First-principles data

| crystal | symmetry | theory | result |
|---|---|---|---|
| Zr2Rh2Ga | Immm | r²SCAN | plasma frequency 4.29 eV; rms Fermi velocity 4.04 ×10⁵ m/s; resistivity times mean free path 12.2 ×10⁻¹⁶ Ω m²; lowest plasma frequency 3.21 eV; highest plasma frequency 5.18 eV; resistivity times mean free path along best axis 9.20 ×10⁻¹⁶ Ω m² |
| potassium hexaboride | Pm-3m | r²SCAN | plasma frequency 4.60 eV; rms Fermi velocity 7.39 ×10⁵ m/s; resistivity times mean free path 17.5 ×10⁻¹⁶ Ω m² |
| Ba3Sr2In4 | P-3m1 | r²SCAN | plasma frequency 2.67 eV; rms Fermi velocity 3.81 ×10⁵ m/s; resistivity times mean free path 28.7 ×10⁻¹⁶ Ω m²; lowest plasma frequency 2.47 eV; highest plasma frequency 3.03 eV; resistivity times mean free path along best axis 25.7 ×10⁻¹⁶ Ω m² |
| HfZrB4 | Pmmm | r²SCAN | plasma frequency 4.67 eV; rms Fermi velocity 9.81 ×10⁵ m/s; resistivity times mean free path 22.5 ×10⁻¹⁶ Ω m²; lowest plasma frequency 4.53 eV; highest plasma frequency 4.75 eV; resistivity times mean free path along best axis 21.6 ×10⁻¹⁶ Ω m² |